[r²SCAN+rVV10] free-standing α-Al₂O₃(0001) thin film (corundum, R3̄c, 4 cation layers), indexed on a 4.8 × 4.8 × 13.0 Å cell, bare (remark: not checked against measurements): ⟨M–O⟩ bond length of 3-coordinated surface O atoms = 1.79 Å, mean net Bader charge of surface O coordinated to 3 metal atoms = -1.65 e
[ωB97M-V//ωB97X-D3(BJ)] the gas-phase insertion SiCl4 + SiF2 → SiCl3SiClF2: transmission coefficient κ (Eckart tunneling, highest TS, 100 °C) = 1, transmission coefficient κ (Eckart tunneling, highest TS, 200 °C) = 1, transmission coefficient κ (Eckart tunneling, highest TS, 300 °C) = 1, transmission coefficient κ (Eckart tunneling, highest TS, 400 °C) = 1
[a collision-limit estimate on CCSD(T)//PBE0-D3(BJ)] gas-phase reaction LaCp2(iBu) → LaCp2 + iBu (remark: not checked against measurements; a large T1 diagnostic): log10 of an upper bound on the high-pressure rate constant in s⁻¹ at 200 °C = -10.9, log10 of an upper bound on the high-pressure rate constant in s⁻¹ at 300 °C = -5.6, log10 of an upper bound on the high-pressure rate constant in s⁻¹ at 400 °C = -1.9
[LAK on r²SCAN geometries] amorphous 2:1:1 indium-gallium-zinc oxide, O atom (bonded to 3 In and 1 Zn; 3.38 Å from the defect) at interstitial H (charge -1; as a hydroxyl; nearest metals Zn at 2.5 Å, Ga at 2.8 Å, In at 2.8 Å, In at 3.0 Å and In at 3.0 Å) (remark: such values missed their lab check; a learned potential made the glass; it may ionize in a larger cell; metals trap two of the electrons, and in HSE06 such forms are almost never as stable as charge +1): ¹⁷O quadrupole coupling constant (C_Q) = -2.34 MHz
[r²SCAN ΔSCF] o-Hf₀.₅Zr₀.₅O₂ layer with TiN(111) contacts on both sides and a surplus of 5.6 O atoms per nm², O atom (bonded to 3 Ti at 2.09 to 2.40 Å and 2 Zr at 2.21 to 2.28 Å; 1.4 Å outside the electrode's outer plane that the polarization points away from) in a stack (remark: atoms' shifts narrowly missed their lab check; one small model of the interface; the oxide has a head-to-head domain wall; the shift's zero is unsure by a few tenths of an eV): ΔBE(O 1s) vs. the o-Hf₀.₅Zr₀.₅O₂ mean at 3–5.5 Å from the metal = -0.46 eV
[HSE06 on r²SCAN+rVV10 geometries] the 180° domain wall on (10-10) in wurtzite ZnO, the zigzag inversion boundary IDB*, at -2% biaxial strain across the polar axis (remark: not checked against measurements; small changes of the gap are unreliable): calculated band gap (of a single domain, on the supercell's k-mesh) = 2.51 eV, calculated band gap (with the walls, on the supercell's k-mesh) = 2.51 eV, ΔEv (relative to single domain) = 0.04 eV, CBM shift with respect to the single domain = 0.04 eV
[PBE0-D3(BJ)//ωB97X-D3(BJ)] gas-phase ion-pair dissociation e⁻ + IrClBr₃ → IrBr₃⁺ + Cl⁻ + e⁻ (remark: not checked against measurements; a ground state's spin is unsure): 0 K thermochemical threshold energy = 7.81 eV
[r²SCAN] Cu in Fm3̄m, pair of substitutional magnesium (replacing copper) and interstitial nitrogen atoms, 108-site supercell, 3.05 Å apart, sharing 3 host neighbours, N beside 6 Cu (remark: not checked against measurements): binding energy Eb (positive values indicate an attractive interaction) = 0.104 eV